Task: estimate the DFT-LDA result for O$_{2}$PbSeZr in P4mm (biaxially strained by +2% in the (100) plane, cell otherwise fixed).
Answer: hole effective mass m$_{h}$* harmonically averaged over directions 0.571 m₀, E(ε) − E(0) 9.620 meV/atom and avg. in-plane stress (+ = tension) 4.123 GPa